Computed values

Calculations on tetrakis(dimethylamido)hafnium adsorbed on a full inhibitor layer of (dimethylamino)trimethylsilane (bound by SiMe3(NMe2) + H* → SiC3H9* + C2H7N; 2.0 per nm²) on β-Si3N4(0001) with 6.0 OH and 6.0 NH per nm² (1.50 nm² cell, gas at 10 Pa) with transition-state theory on optB88-vdW//r2SCAN+rVV10 (remark: not checked against measurements; the slab has a lower form; with estimated vibrations) yield a log10 of the equilibrium fractional coverage by the intact molecule, ignoring reactions (250 °C) of -9.2.
Calculations on the gas-phase reaction SnH3(NHtBu) → SnH3 + NHtBu with PBE0-D3(BJ) (remark: not checked against measurements) yield a bond dissociation enthalpy at 298 K of 270.3 kJ/mol and a reaction entropy at 298 K and 1 bar of 170 J/(mol K).
With rev-vdW-DF2//r2SCAN+rVV10, we obtain for the reaction Si-H* + Ru(EtCp)(dmpd) → Si-Ru(dmpd)* + EtCpH (with further changes of bonds; Ru(EtCp)(dmpd) = (2,4-dimethylpentadienyl)(ethylcyclopentadienyl)ruthenium) on H-capped silicon (100)-(2×1) surface, one H on each atom of the dimers (1.18 nm² cell) (remark: not checked against measurements; other bonds change too) a reaction energy (from the separated reactants to the separated products) of 0.48 eV and a desorption energy of the gaseous product of 0.21 eV.
Calculations on an O atom (bonded to 1 Ga and 3 Zn at 1.86 to 2.10 Å) in amorphous GaZnO_x (Ga/Zn = 1/2) (defect-free, quenched sample 1) with HSE06 on r2SCAN geometries (remark: such values missed their lab check; a learned potential made the glass) yield a quadrupole coupling C_Q of ¹⁷O of -1.79 MHz.